1. ScHBr2 (R3m): r2SCAN+rVV10 effective mass of electrons 1.70 mₑ
2. KSc(SeO3)2 (P63mc): DFT-r2SCAN effective mass of electrons 1.90 mₑ
3. Br₈CsH₂U (No. 2): r2SCAN+rVV10 effective mass of electrons 25.00 mₑ
4. Rb2Ge4O7 (P-3m1): DFT-r2SCAN effective mass of electrons 0.84 mₑ
5. Na2AgPS4 (Pmn21): DFT-r2SCAN effective mass of electrons 1.20 mₑ
6. pyrochlore Hg₂Nb₂O₇: DFT-r2SCAN effective mass of electrons 0.27 mₑ
7. Ga2O3 (R-3): DFT-r2SCAN effective mass of electrons 0.27 mₑ; vs measured: Ga2O3 (β, C2/m): electron mass = 0.28 m_e
8. Ca2VO4Br (Pbcm): DFT-r2SCAN effective mass of electrons 10.00 mₑ
9. Cr₂H₆In₃O₁₄Rb (No. 166): DFT-r2SCAN effective mass of electrons 8.30 mₑ
10. At₂Gd₂Sn (No. 164): r2SCAN+rVV10 effective mass of electrons 0.39 mₑ
11. GeSi15 (P-1): DFT-r2SCAN effective mass of electrons 0.29 mₑ
12. AgCs₂I₅ (No. 69): r2SCAN+rVV10 effective mass of electrons 0.45 mₑ
13. Br₆Cs₂Po (No. 225): r2SCAN+rVV10 effective mass of electrons 0.44 mₑ
14. LiO₁₂P₃Zr₂ (No. 167): DFT-r2SCAN effective mass of electrons 5.10 mₑ
15. Cl₂I₄K₂Re (No. 12): r2SCAN+rVV10 effective mass of electrons 5.40 mₑ
16. Ca₄SeTe₃ (No. 65): r2SCAN+rVV10 effective mass of electrons 0.38 mₑ
17. CaMg₂Sb₂ (No. 164): r2SCAN+rVV10 effective mass of electrons 0.33 mₑ
18. Ag₂CuPSe₄ (No. 82): DFT-r2SCAN effective mass of electrons 0.12 mₑ
19. CsNpNbO6 (Imma): DFT-r2SCAN effective mass of electrons 2.20 mₑ
20. AmNa₆O₆ (No. 148): DFT-r2SCAN effective mass of electrons 13.00 mₑ
21. Ag₂Br₆SnSr (No. 148): r2SCAN+rVV10 effective mass of electrons 0.78 mₑ
22. As₂Au₃KRb₂ (No. 166): r2SCAN+rVV10 effective mass of electrons 0.36 mₑ
23. Cs₃H₈W (No. 121): DFT-r2SCAN effective mass of electrons 2.10 mₑ
24. PSbSnZn (No. 9): r2SCAN+rVV10 effective mass of electrons 0.10 mₑ
25. Na₃PuSb₂Te₆ (No. 12): r2SCAN+rVV10 effective mass of electrons 10.00 mₑ
26. Ba₂MnMoO₆ (No. 166): r2SCAN+U effective mass of electrons 1.80 mₑ
27. AmCu₂F₈Na (No. 97): DFT-r2SCAN effective mass of electrons 4.60 mₑ
28. F₁₀K₅Li₂Pr (No. 62): DFT-r2SCAN effective mass of electrons 0.59 mₑ
29. MgCuAs (Pnma): DFT-r2SCAN effective mass of electrons 0.25 mₑ
30. AsBa₄Cl₂Sb (No. 10): r2SCAN+rVV10 effective mass of electrons 0.46 mₑ
31. AsBaNaS₃ (No. 14): r2SCAN+rVV10 effective mass of electrons 0.63 mₑ
32. C₁₂H₁₉NO₃ (No. 1): r2SCAN+rVV10 effective mass of electrons 8.00 mₑ